Q: What does LDA give for cubic cesium thallium trichloride in Fm-3m, no. 225 ([110] axis strained by +2%, remaining dimensions unchanged) (remark: doubtful)?
A: The electron effective mass is 0.30 m_e.

Task: estimate the GFN1-xTB (tight binding) result for orthorhombic ordered W0.25Mo0.75S2 in Pmm2, no. 25 ((010) plane strained biaxially by -1%) (remark: doubtful: it relaxed to a cell whose proportions differ from the given one's by over 8%).
Answer: electron effective mass 0.88 m_e

Q: What does GFN1-xTB (tight binding) give for monoclinic ordered Si0.5Ge0.5 in P2_1/m, no. 11 (remark: doubtful)?
A: The electron effective mass is 0.31 m_e.

Q: What does PBE+D4 give for rhombohedral ordered ZnS0.8Se0.2 in R3m, no. 160 (P = 12 GPa)?
A: The electron effective mass is 0.19 m_e.

Q: What does PBE give for hexagonal HfSiC2 in P6_3mc, no. 186 ((0001) plane strained biaxially by -1.6%) (remark: doubtful)?
A: The electron effective mass is 0.29 m_e.

Q: What does LDA give for rhombohedral ordered Sc0.8In0.2N in R-3m, no. 166 ([11-20] axis strained uniaxially by -1%) (remark: doubtful: the gap is so narrow that the bands may be inverted)?
A: The electron effective mass is 0.34 m_e.

Q: What does GLLB-SC give for rhombohedral ordered TiPtGe0.5Si0.5 in R3m, no. 160?
A: The electron effective mass is 0.59 m_e.

Q: What does vdW-DF-C09 give for trigonal Sc2GeSb2Te7 in P-3m1, no. 164 (remark: doubtful: the gap is so narrow that the bands may be inverted)?
A: The electron effective mass is 0.64 m_e.

Task: estimate the r²SCAN+rVV10 result for trigonal ordered MoS0.5Se1.5 in P-3m1, no. 164 ((0001) plane strained biaxially by +0.75%) (remark: doubtful).
Answer: electron effective mass 0.67 m_e

Task: estimate the PBE result for low quartz (silicon dioxide) (P = 3 GPa).
Answer: electron effective mass 0.48 m_e
Measurements on SiO2 (amorphous) find an electron mass of 0.5 m_e (film, tunnelling effective mass, thermally grown thin oxide, Fowler-Nordheim tunnelling).

Q: What does LDA give for tetragonal CdGeO2 in P4/nmm, no. 129 (constrained to the CdSnO2 lattice)?
A: The electron effective mass is 0.59 m_e.

Q: What does PBEsol give for trigonal ordered Ga0.625Al0.375N in P3m1, no. 156?
A: The electron effective mass is 0.23 m_e.

Task: estimate the PBEsol result for monoclinic ordered Hf0.5Ti0.5O2 in C2/m, no. 12 (+1.6% (001) biaxial strain, out-of-plane dimension fixed).
Answer: electron effective mass 0.85 m_e

Task: estimate the PBE result for a two-dimensional (2D) nanosheet of Bi2Sb4Te9 (strained -1% along both in-plane axes).
Answer: electron effective mass 0.10 m_e

Task: estimate the r2SCAN result for Cd2TeSe in Cm.
Answer: electron effective mass 0.09 m_e

Q: What does r²SCAN+D3(BJ) give for trigonal SnPbBr6 in P312, no. 149?
A: The electron effective mass is 0.79 m_e.